Calculated properties

Within BLYP, nickel trifluoride (NiF3) (#167) (in the PdF3 lattice) (remark: doubtful) is found to have a spin polarization near EF of -47.14 %. C2CuN2S2 (#14) was studied in r2SCAN+D3(BJ), where its mean bond length between the Cu site and its 2 nearest neighbours equals 1.862 Å.